First-principles data

Compound	Case	Theory	Result	experiment
cubic perovskite SrZrO₃	-	DFT-PBEsol	mean electron effective mass 0.49 electron masses	-
bcc Cs	+3% (111) biaxial strain	DFT-PBE	calculated band gap 0.00 eV	unstrained Cs (bcc, Im-3m): band gap = 0 eV (a metal, no gap)